Calculated properties

Ir₇Ru₃ (space group #12) / r²SCAN / calculated energy band gap: 0.00 eV
ordered Mg₀.₅Hg₀.₅Te₀.₅Se₀.₅ (space group #160) / HSE06 / calculated energy band gap: 1.04 eV
TiLi₄S₄ (space group #121) / HSE06 / calculated energy band gap: 3.51 eV
Ga₈Ag₇TlO₁₆ (space group #12) / DD-r2SCANH with spin-orbit coupling / calculated energy band gap: 2.28 eV
SrNi4O8 (space group R-3m) / HSE06 / calculated energy band gap: 1.71 eV
Pt₂HgS₃ (space group #166) / HSE06 / calculated energy band gap: 0.08 eV
Ga₂Te₃ (space group #9) / an optimally tuned hybrid with spin-orbit coupling / calculated energy band gap: 1.33 eV; vs measured: Ga2Te3 (defect zincblende, F-43m): band gap = 1.35 eV
Be₇Cd₂₄HgO₃₂ (space group #8) / evGW0 / calculated energy band gap: 1.90 eV
Mg2Cd2Te3Se (space group C2) / DD-RSH-CAM with spin-orbit coupling / calculated energy band gap: 2.64 eV
Al₄SrO₇ (space group #15) / DD-RSH-CAM with spin-orbit coupling / calculated energy band gap: 8.05 eV; vs measured: Al4SrO7 (C2/c): optical gap = 5.11 eV (powder, doped with 15% Dy3+, combustion synthesis, UV absorption)
ordered Ge₀.₁₂₅Si₀.₈₇₅ (space group #160) / HSE06 / calculated energy band gap: 1.07 eV
Y16Rh15Sn (space group Fm-3m) / r²SCAN / calculated energy band gap: 0.00 eV